Calculated properties

Q: What does r2SCAN+rVV10 give for triclinic C16H12Cl2HgN4O2 [P-1]?
A: The average atomic basin volume of mercury from Bader analysis is 21.4 Å3, the average atomic basin volume of carbon from Bader analysis is 9.4 Å3, the average atomic basin volume of oxygen from Bader analysis is 18.1 Å3, the average atomic basin volume of nitrogen from Bader analysis is 13.8 Å3, the average atomic basin volume of hydrogen from Bader analysis is 5.5 Å3 and the average atomic basin volume of chlorine from Bader analysis is 31.0 Å3.

Q: What does r2SCAN give for Y5Co2Pt [I4/mcm]?
A: The magnetic moment is 0.0 μB per atom.

Task: estimate the r2SCAN result for orthorhombic Y3Ag4Zn2 [Amm2].
Answer: E_f -0.3 eV/atom

Q: What does r2SCAN+rVV10 give for C6H13NO4 [P2/c]?
A: The me* is 7.70 m_0.

Q: What does r2SCAN give for tetragonal Ba2RhPt3Sn4 [P-4m2]?
A: The n(Sn 5s) per atom summed over filled states is 1.5, the normalized first moment of the occupied Sn 5s projected density of states about EF is -7.57 eV, the n(Sn 5p) per atom summed over filled states is 2.8 and the normalized first moment of the occupied Sn 5p projected density of states about EF is -3.08 eV.

Q: What does r2SCAN+rVV10 give for orthorhombic CsGdZnSe3 [Cmcm]?
A: The electron DOS mass mde is 4.6 m_0, the Nc at 300 K is 2.5e+20 cm⁻³, the energy offset of the next same-spin conduction band is 0.00 eV, the mh* is 0.76 m_0, the density-of-states mass md* for holes is 1.3 m_0 and the effective density of states for holes at T = 300 K is 3.9e+19 cm⁻³.

Q: What does r2SCAN+U give for K4U3NpO12 [Im-3m]?
A: The E_f is -3.1 eV/atom.

Task: estimate the r2SCAN+U result for monoclinic Li4Ni3Cr3Te2O16 [Cm].
Answer: magnetic moment 0.1 μB per atom